{"formula": "TaZrGe2", "sg": "R-3m", "xc": "r²SCAN", "volume per atom [Å³/atom]": 19.1}
{"formula": "alpha-titanium", "sg": "P63/mmc", "case": "-1.5% isotropic strain within the (0001) plane", "xc": "PW91", "in-plane ρλ product [10⁻¹⁶ Ω m²]": 13.40, "product of resistivity and electron mean free path along the c direction [10⁻¹⁶ Ω m²]": 9.821, "strain energy E_s [meV/atom]": 5.614, "avg. in-plane stress (+ = tension) [GPa]": -3.006}